formula; symmetry; case; theory; result
Cd2Hg; I4/mmm, tetragonal; (001) facet, 13.0 Å film; DFT (LDA); WF 4.23 eV
Cu4RbFr3; Pmmm, orthorhombic; -; DFT-r2SCAN; atomic volume 40.0 Å3/atom